DFT results

r2SCAN+rVV10 with HSE06 band edges gives the point defect Va$_\text{Sb}$ in Rb$_2$Sb$_2$Se$_3$S [P1] (Wyckoff site 1a, (x, y, z) = (0.73, 0.26, 0.47), atomic chemical potentials minimizing the defect formation energy) a formation energy (charge +1, Fermi level at VBM) of 0.25 eV, a formation energy (charge -1, Fermi level at VBM) of 2.28 eV and a formation energy (charge -3, Fermi level at VBM) of 4.62 eV.

r2SCAN with HSE06 band edges predicts that Li on Ca's site in Ca3ZrSi2O9 [P21/c] (site 4e at 0.36 0.08 0.39, in the growth that favours it most) (remark: further charges may be stable) has a formation energy (charge 0, Fermi level at VBM) of 1.88 eV and a formation energy (charge -1, Fermi level at VBM) of 3.35 eV.

r2SCAN+rVV10 with HSE06 band edges predicts that the point defect Tm$_\text{Sb}$ in CsSbPo$_2$ [P2$_1$/c] (in the growth environment that most promotes this defect) has a formation energy (charge +2, Fermi level at VBM) of 0.96 eV, a formation energy (charge 0, Fermi level at VBM) of 0.81 eV, a formation energy (charge -1, Fermi level at VBM) of 1.60 eV and a formation energy (charge -2, Fermi level at VBM) of 2.53 eV.

r2SCAN+rVV10 with HSE06 band edges predicts that the point defect N$_\text{Se}$ in HgCd$_2$Te$_2$Se [Cmc2$_1$] (in the growth environment that most promotes this defect) has a formation energy (charge 0, Fermi level at VBM) of 4.00 eV and a formation energy (charge -1, Fermi level at VBM) of 4.02 eV.

r2SCAN with HSE06 band edges predicts that F vacancy in K2AlF5·H2O [Cmcm] (site 8e at 0.2 0 0, in the growth that favours it most) has a formation energy (charge +1, Fermi level at VBM) of -2.73 eV, a formation energy (charge 0, Fermi level at VBM) of 3.63 eV and a formation energy (charge -1, Fermi level at VBM) of 11.09 eV.

r2SCAN with HSE06 band edges gives the point defect Y$_\text{Zr}$ in Y$_4$Zr$_3$O$_{12}$ [P-1] (2i site at (0.15, 0.6, 0.33), under the growth conditions most favorable for the defect) a formation energy (charge +1, Fermi level at VBM) of 0.81 eV, a formation energy (charge 0, Fermi level at VBM) of 1.39 eV and a formation energy (charge -1, Fermi level at VBM) of 2.40 eV.

r2SCAN with HSE06 band edges predicts that the point defect Sr$_\text{Ge}$ in zinc-blende Ge$_{0.5}$Si$_{0.5}$ [F-43m] (in the growth environment that most promotes this defect) (remark: further charges may be stable) has a formation energy (charge 0, Fermi level at VBM) of 4.59 eV, a formation energy (charge -1, Fermi level at VBM) of 5.24 eV and a formation energy (charge -2, Fermi level at VBM) of 6.29 eV.

r2SCAN+rVV10 with HSE06 band edges predicts that the point defect Br$_\text{i}$ in RbAuBr$_4$ [P2$_1$/c] (in equilibrium with the competing phases the host would decompose into) has a formation energy (charge +1, Fermi level at VBM) of 0.40 eV, a formation energy (charge 0, Fermi level at VBM) of 1.49 eV and a formation energy (charge -1, Fermi level at VBM) of 3.26 eV.

r2SCAN with HSE06 band edges predicts that the point defect Cu$_\text{Mg}$ in Li$_2$MgBr$_4$ [Cmmm] (in the growth environment that most promotes this defect) has a formation energy (charge +1, Fermi level at VBM) of 0.17 eV, a formation energy (charge 0, Fermi level at VBM) of 1.15 eV, a formation energy (charge -1, Fermi level at VBM) of 3.67 eV, a formation energy (charge -2, Fermi level at VBM) of 9.87 eV and a formation energy (charge -3, Fermi level at VBM) of 14.81 eV.

r2SCAN+rVV10 with HSE06 band edges predicts that F on Se's site in As2Se3 [P-1] (site 2i at 0.32 0.78 0.89, in the growth that favours it most) has a formation energy (charge +1, Fermi level at VBM) of 0.58 eV, a formation energy (charge 0, Fermi level at VBM) of 1.59 eV and a formation energy (charge -1, Fermi level at VBM) of 1.96 eV.

r2SCAN with HSE06 band edges gives the point defect As$_\text{i}$ in CaZn$_2$As$_2$ [P-3m1] (in the growth environment that most promotes this defect) a formation energy (charge +3, Fermi level at VBM) of 3.37 eV, a formation energy (charge +2, Fermi level at VBM) of 3.19 eV, a formation energy (charge +1, Fermi level at VBM) of 3.15 eV, a formation energy (charge 0, Fermi level at VBM) of 3.22 eV and a formation energy (charge -1, Fermi level at VBM) of 3.48 eV.

r2SCAN with HSE06 band edges gives the point defect H$_\text{i}$ in CoBO$_3$ [R-3c] (in equilibrium with the competing phases the host would decompose into) a formation energy (charge +1, Fermi level at VBM) of -0.17 eV.

r2SCAN with HSE06 band edges gives the point defect Va$_\text{Bi}$ in Bi$_4$Cu$_4$S$_9$ [Pnma] (4c site (0.41, 0.25, 0.9), most favorable growth conditions for this defect) (remark: further charges may be stable) a formation energy (charge -3, Fermi level at VBM) of 3.14 eV.

r2SCAN+rVV10 with HSE06 band edges gives the point defect O$_\text{As}$ in Ca$_5$Sn$_2$As$_6$ [Pbam] (Wyckoff position 4h (0.07, 0.39, 0.5), at the chemical potential limit most favourable to the defect) a formation energy (charge +1, Fermi level at VBM) of 1.01 eV and a formation energy (charge -1, Fermi level at VBM) of 2.27 eV.

r2SCAN+rVV10 with HSE06 band edges gives the point defect Va$_\text{Al}$ in Al$_2$TeSe$_2$ [I4$_1$md] (in the growth environment that most promotes this defect) a formation energy (charge -3, Fermi level at VBM) of 6.75 eV.

r2SCAN with HSE06 band edges gives the point defect H$_\text{i}$ in CuHg$_2$GaS$_4$ [I-4] (in the growth environment that most promotes this defect) a formation energy (charge +1, Fermi level at VBM) of 0.48 eV and a formation energy (charge 0, Fermi level at VBM) of 1.45 eV.

r2SCAN+rVV10 with HSE06 band edges gives the point defect Cu$_\text{i}$ in alpha-MoO$_3$ (in equilibrium with the competing phases the host would decompose into) (remark: further charges may be stable) a formation energy (charge +3, Fermi level at VBM) of -3.15 eV, a formation energy (charge +2, Fermi level at VBM) of -2.70 eV, a formation energy (charge +1, Fermi level at VBM) of -0.84 eV and a formation energy (charge 0, Fermi level at VBM) of 2.32 eV.

r2SCAN with HSE06 band edges predicts that the point defect N$_\text{P}$ in 2-MnP$_4$ [P-1] (2i site at (0.4, 0.3, 0.96), under the growth conditions most favorable for the defect) has a formation energy (charge 0, Fermi level at VBM) of 2.29 eV, a formation energy (charge -1, Fermi level at VBM) of 3.50 eV and a formation energy (charge -2, Fermi level at VBM) of 4.82 eV.

r2SCAN+rVV10 with HSE06 band edges gives H(i) in Ag2MgSiTe4 [I-42m] (in the growth that favours it most) a formation energy (charge +1, Fermi level at VBM) of 1.17 eV and a formation energy (charge -1, Fermi level at VBM) of 2.19 eV.

r2SCAN+rVV10 with HSE06 band edges predicts that Sc on Zr's site in 1T-ZrSe2 [P-3m1] (in the growth that favours it most) has a formation energy (charge 0, Fermi level at VBM) of 0.72 eV and a formation energy (charge -1, Fermi level at VBM) of 0.72 eV.

r2SCAN+rVV10 with HSE06 band edges gives the point defect Al$_\text{Ge}$ in orthorhombic GeSe (in the growth environment that most promotes this defect) a formation energy (charge +1, Fermi level at VBM) of 1.09 eV, a formation energy (charge 0, Fermi level at VBM) of 1.56 eV and a formation energy (charge -1, Fermi level at VBM) of 2.43 eV.

r2SCAN+rVV10 with HSE06 band edges predicts that a Te-on-S antisite in Ag2HgSnTe3S [Cm, No. 8] (in the growth that favours it most) (remark: Its formation energy is below zero at every Fermi level, so either the crystal takes up this defect in bulk, or a competing phase that would limit it isn't listed) has a formation energy (charge 0, Fermi level at VBM) of -0.11 eV.

r2SCAN+rVV10 with HSE06 band edges predicts that the point defect Zn$_\text{Hg}$ in ordered Hg$_{0.5}$Zn$_{0.5}$Se [I-42d] (in the growth environment that most promotes this defect) has a formation energy (charge 0, Fermi level at VBM) of 0.02 eV.

r2SCAN with HSE06 band edges predicts that the point defect Va$_\text{Se}$ in Ag$_2$CuPSe$_4$ [I-4] (in the growth environment that most promotes this defect) (remark: further charges may be stable) has a formation energy (charge +2, Fermi level at VBM) of 1.34 eV and a formation energy (charge 0, Fermi level at VBM) of 1.21 eV.